DFT results

Compound, Symmetry, Case, Method, Result
SnO (tin monoxide), Pmn2₁, "sulfur dopant on an oxygen site (SO), in the growth that favours it most", r²SCAN+rVV10 with HSE06 band edges, ΔE_f(q = +2) with the Fermi energy at the VBM 1.32 eV; ΔE_f(q = +1) with the Fermi energy at the VBM 0.79 eV; ΔE_f(q = 0) with the Fermi energy at the VBM 0.51 eV
MgCd₂Te₃, Cc, "aluminum dopant on a magnesium site (AlMg), in the growth that favours it most", r²SCAN+rVV10 with HSE06 band edges, ΔE_f(q = +1) with the Fermi energy at the VBM -1.14 eV; ΔE_f(q = 0) with the Fermi energy at the VBM 0.99 eV; ΔE_f(q = -1) with the Fermi energy at the VBM 3.62 eV